Task: estimate the B2GP-PLYP-D3(BJ)//ωB97X-D3(BJ) result for the gas-phase ion-pair process e⁻ + SiCl(OSiH3) → SiCl⁺ + SiH3O⁻ + e⁻ (remark: not checked against measurements).
Answer: reaction threshold energy from thermochemistry at 0 K 9.60 eV

Q: What does B2GP-PLYP-D3(BJ)//ωB97X-D3(BJ) give for the gas-phase dissociative electron attachment e⁻ + HfCp2Br → HfCp2⁻ + Br (remark: not checked against measurements)?
A: The reaction threshold energy from thermochemistry at 0 K is 4.71 eV.

Task: estimate the HSE06-D3(BJ)//r2SCAN+rVV10 result for the etch reaction HfF4(s) + TMEDA(g) → HfF4(TMEDA)(g) (TMEDA = tetramethylethylenediamine) of solid HfF4 in C2/c (remark: only r2SCAN+rVV10 has a lab check's verdict).
Answer: ΔE_overall per atom removed 0.46 eV

Task: estimate the r2SCAN+rVV10 result for the reaction O-H* + HfCp2Me2 → O-Hf(C5H5)2Me* + CH4 (HfCp2Me2 = bis(cyclopentadienyl)dimethylhafnium) at a full inhibitor layer of bis(dimethylamino)dimethylsilane (bound by SiMe2(NMe2)2 + H* → SiC4H12N* + C2H7N; 2.1 per nm²), less one molecule per cell, on amorphous SiO2 with 4.1×10¹⁴ OH/cm² (1.45 nm² of surface per supercell) (remark: not checked against measurements; one patch of a glass that a learned potential made; the reference layer relaxed to a lower form; the slab has a lower form).
Answer: apparent activation energy relative to the separated reactants 0.01 eV, activation energy E_a referenced to the adsorbed state 0.83 eV, TS energy on the inhibited surface relative to that on the uninhibited surface, each at its best site 0.75 eV, adsorbed-product state energy with respect to the isolated reactants -2.15 eV and E(separated products) − E(separated reactants) -2.05 eV

Task: estimate the transition-state theory on ωB97M-V//PBE0-D3(BJ) result for the gas-phase reaction Zr(MeCp)2Me(OMe) + NH3 → Zr(MeCp)Me(NH2)(OMe) + MeCpH (remark: not checked against measurements; the barrier from the reactants' complex may be much higher).
Answer: log10 of the pseudo-first-order rate constant in s⁻¹ at 100 Pa of co-reactant and 200 °C -13.7, log10 of the pseudo-first-order rate constant in s⁻¹ at 100 Pa of co-reactant and 300 °C -10.9 and log10 of the pseudo-first-order rate constant in s⁻¹ at 100 Pa of co-reactant and 400 °C -8.9

Task: estimate the rev-vdW-DF2 result for Sn in place of one Ni atom in the top plane of the ferromagnetic Ni(111) surface (remark: this method missed its lab check on pure metals).
Answer: substitution energy (Sn taken from solid α-Sn, Ni returned to ferromagnetic solid Ni) -1.63 eV and segregation energy relative to the equivalent site 4.0 Å below the surface (negative if this site is favored) -1.61 eV

Q: What does rev-vdW-DF2 give for the band of the symmetric C-H stretch of CH3 bonded to Si (3 modes per cell) at the reacting site after the step O-H* + SiMe3(NMe2) → O-SiMe3* + HNMe2 on (0001)-oriented α-Al2O3 with a hydroxylated surface (15.3 bridging OH sites/nm²) (computational cell 1.4 nm² in area) (remark: the product may have lower forms)?
A: The average bond length for the stretching mode is 1.104 Å.

Q: What does r2SCAN-D4/SMD//B3LYP-D4 give for the aqueous cleavage of the Si-B bond of Si(OH)3-BH3⁻ (a cluster model of boron-doped silicon) by HF2⁻ (3 further explicit waters, etchant at 1 mol/L, direct path with no adduct) (remark: this method missed its lab check; the change with temperature is unreliable; continuum solvation is poor at so high a charge)?
A: The log₁₀(k_TST/s⁻¹) per bond (80 °C, [etchant] = 1 M) is -0.5.

Q: What does PBE0-D3(BJ)//ωB97X-D3(BJ) give for the gas-phase electron-impact dissociative ionization e + Re(O)H → ReO⁺ + H + 2e (remark: not checked against measurements; a ground state's spin is unsure)?
A: The reaction threshold energy from thermochemistry at 0 K is 11.59 eV.

Q: What does LAK on r2SCAN geometries give for a Ga atom (neighbours O at 1.82, 1.92 and 1.92 Å; nearest metal Zn at 3.06 Å; 1.77 Å from the defect) with the most spin in its sphere at an O vacancy (charge +1; the missing O was bonded to 2 Ga and 1 Zn; nearest metals Ga at 1.8 Å, Zn at 2.2 Å, Ga at 2.9 Å, Zn at 2.9 Å and Ga at 3.2 Å) in a-Ga-Zn-O (cation ratio Ga:Zn = 1:1) (remark: not checked against measurements; a learned potential made the glass; the isotropic part lacks core polarization; this form is never the stable one in HSE06)?
A: The ⁶⁹Ga isotropic hyperfine coupling constant is 2749 MHz, the ⁶⁹Ga principal hyperfine coupling (smallest in magnitude) is 2669 MHz, the intermediate-magnitude principal value of the ⁶⁹Ga hyperfine tensor is 2669 MHz and the ⁶⁹Ga HFC tensor principal value of greatest magnitude is 2908 MHz.

Task: estimate the r2SCAN result for a Zn atom (bonded to 3 O at 1.87 to 1.96 Å) in amorphous InGaZnO4 of low density (5.24 g/cm³) (defect-free, quenched sample 3) (remark: such values missed their lab check; a learned potential made the glass).
Answer: zinc-67 quadrupolar coupling C_Q 46.3 MHz and EFG tensor asymmetry 0.45

Q: What does r2SCAN give for interstitial N in HfSiO4 in I41/amd (in the lowest form on its migration path) (remark: a rival form or path lies close; not checked against measurements)?
A: The lowest principal value of the force dipole tensor at defect charge q = -3, Fermi level at the top of the valence band (positive when it dilates the crystal) is 4.7 eV, the intermediate principal double-force moment of the defect (elastic dipole, positive = expansive), charge -3, Fermi level at the top of the valence band is 7.0 eV and the most positive principal value of the elastic dipole tensor for charge state -3, Fermi level pinned at the VBM (positive for an expansive defect) is 19.9 eV.

Task: estimate the r2SCAN molecular dynamics result for the recoil ejection of Si(CH3) from the surface of Si(111), with one CH3 on each top Si atom (single 8.971 eV recoil event, entire Si(CH3) fragment knocked perpendicularly away from the surface, initially held by 3 Si–Si bonds with its Si atom 2.30 Å lower than the highest atom, lateral cell area 1.15 nm², 0 K).
Answer: change in Si(CH3) height from 0 to 8.43 fs 0.520 Å, change in Si(CH3) height from 0 to 17.26 fs 1.02 Å, change in Si(CH3) height from 0 to 29.26 fs 1.55 Å, change in Si(CH3) height from 0 to 44.26 fs 2.03 Å, change in Si(CH3) height from 0 to 65.26 fs 2.52 Å and change in Si(CH3) height from 0 to 90.76 fs 3.00 Å

Q: What does HSE06 (partly with r2SCAN force constants) + T-matrix and Boltzmann transport give for Ga at the C position in 4H-silicon carbide (hexagonal C position in the 4H lattice, charge q = +1, 2 unpaired e⁻, free-carrier scattering omitted, defects at 1E20/cm3) (remark: the same calculation in r2SCAN missed its lab check on dopants that give free carriers; leaves out scattering by the defect's spin or reorientation; from a small supercell, whose images affect the defect strongly)?
A: The mean phonon-defect scattering rate at 2 THz (mass perturbation only) is 0.34 ns⁻¹, the mean phonon-defect scattering rate at 3 THz (mass perturbation only) is 2.1 ns⁻¹, the mean phonon-defect scattering rate at 4 THz (mass perturbation only) is 9.7 ns⁻¹, the mean phonon-defect scattering rate at 6 THz (mass perturbation only) is 150 ns⁻¹, the mean phonon-defect scattering rate at 8 THz (mass perturbation only) is 120 ns⁻¹ and the mean phonon-defect scattering rate at 12 THz (mass perturbation only) is 59 ns⁻¹.

Task: estimate the collision-limit rate theory on PBE0-D3(BJ)//ωB97X-D3(BJ) result for the bimolecular gas-phase exchange ScCl3 + AlH(CH3)2 → ScHCl2 + Al(CH3)2Cl (remark: not checked against measurements; no saddle was found, and the real rate may be far lower; the pair may be trapped as a complex).
Answer: log10 of an upper limit on the rate constant (cm³ molecule⁻¹ s⁻¹) at 100 °C in the high-pressure limit -15.8, log10 of an upper limit on the rate constant (cm³ molecule⁻¹ s⁻¹) at 200 °C in the high-pressure limit -14.2, log10 of an upper limit on the rate constant (cm³ molecule⁻¹ s⁻¹) at 300 °C in the high-pressure limit -13.2 and log10 of an upper limit on the rate constant (cm³ molecule⁻¹ s⁻¹) at 400 °C in the high-pressure limit -12.5

Q: What does HSE06 give for interstitial C next to interstitial C in C in Fd-3m (charge -1, spin 1/2, about C1 symmetry, nucleus: C with 3 C at 1.28 to 1.38 Å, part of the defect, 2.4 Å from the atom with the most spin)?
A: The ¹³C hyperfine tensor eigenvalue with the smallest absolute value is 0.09 MHz, the ¹³C hyperfine principal value A_2 (intermediate in magnitude) is -2.06 MHz, the largest-magnitude principal component of the carbon-13 HFC tensor is 14.5 MHz and the core-polarization contribution to the ¹³C isotropic hyperfine coupling constant is -6.51 MHz.